Simulation summary

Compound & System & Theory & Remark & Result \\
\hline
bare Cu(111) & reaction HfI4 → HfI3* + I* at a full inhibitor layer of 3-hexyne (bound by hexyne → C6H9* + ½ H2; 2.7 per nm²), 1.48 nm² cell, gas at 10 Pa & transition-state theory on r2SCAN+rVV10 & not checked against measurements; the inhibitors move aside, over an unknown barrier; with estimated vibrations & Arrhenius parameter E$_a$ for the rate constant from the adsorbed state at 250 °C 0.25 eV; log10 of the frequency factor for reaction of the adsorbed molecule in s⁻¹ at 250 °C 13.1; log10(k/s⁻¹) from the adsorbed state at 250 °C 10.7; log k$_b$ (base 10, backward reaction, s⁻¹) at 250 °C 11.3; log10 of the forward turnover frequency in s⁻¹ at 250 °C, neglecting the reverse reaction 3.9 \\
amorphous Al2O3 with 7.2 OH per nm² & reaction O-H* + CoCp2 → O-Co(C5H5)* + CpH (CoCp2 = bis(cyclopentadienyl)cobalt), 1.11 nm² cell, gas at 10 Pa & transition-state theory on optB88-vdW//r2SCAN+rVV10 & r2SCAN+rVV10 missed its lab check on sticking probabilities; a spin crossing wasn't calculated; one patch of a glass that a learned potential made; the slab has a lower form & Arrhenius parameter E$_a$ for the rate constant from the adsorbed state at 250 °C 1.28 eV; log10(k/s⁻¹) from the adsorbed state at 250 °C 0.3; log k$_b$ (base 10, backward reaction, s⁻¹) at 250 °C 10.3; log10 of the probability of reaction per gas-surface collision at 250 °C -10.9 \\